We ran N12 on Ga5N4As (I-4m2) (at the lattice parameters of Al5N4As) and found that its calculated VBM–CBM gap is 0.0 eV.

We ran DFT-r2SCAN on half-Heusler HfPdSn (F-43m) and found that its calculated VBM–CBM gap is 0.5 eV.

When ordered Ti0.25Zr0.75O2 (I-42m) is calculated with r²SCANh, the calculated VBM–CBM gap is 4.8 eV.

When InAl4NAs4 (R3m) is calculated with DFT-r2SCAN (remark: doubtful: the gap is so narrow that the bands may be crossed or inverted), the calculated VBM–CBM gap is 0.1 eV.

We ran DFT-PBEsol on MgHgZnCdTe4 (Cm) (-3% biaxial strain in the (010) plane, other dimensions held) and found that its calculated VBM–CBM gap is 0.8 eV.

When MgCdZn3Te5 (R3m) is calculated with DSH, the calculated VBM–CBM gap is 2.3 eV.

When Ti2MoSb (P4/mmm) is calculated with DFT-HSE06, the calculated VBM–CBM gap is 0.0 eV.

When Rb4Li2BiSb (Amm2) (+3% uniaxial strain along [001]) is calculated with DFT-PBEsol, the calculated VBM–CBM gap is 0.5 eV.

We ran mBEEF on ordered Mg2In0.5Ga0.5PN4 (Pm) and found that its calculated VBM–CBM gap is 2.8 eV.

When ordered Mg0.6Zn0.4O (C2/m) (under biaxial strain of +1.5% in the (010) plane) is calculated with DSH, the calculated VBM–CBM gap is 5.7 eV.

When AlB4N5 (I-4m2) (uniaxial strain ∥ [110]: +1%) is calculated with evGW0@r²SCAN, the calculated VBM–CBM gap is 4.7 eV.

We ran r²SCAN0 on LiBaScAs2 (I-4m2) (at the lattice parameters of LiBaScP2) and found that its calculated VBM–CBM gap is 2.0 eV.

When Mo3Si2 (P4/mbm) is calculated with rMS-RPBEl, the calculated VBM–CBM gap is 0.0 eV.

We ran DFT-PBEsol on BeZnS2 (P-4m2) and found that its calculated VBM–CBM gap is 2.9 eV.

When Hf6PtAl2 (P-62m) (under biaxial strain of -3% in the (11-20) plane) is calculated with DFT-HSE06, the calculated VBM–CBM gap is 0.0 eV.

When BaCaAg4S4 (C2/m) is calculated with MS-B86bl, the calculated VBM–CBM gap is 1.0 eV.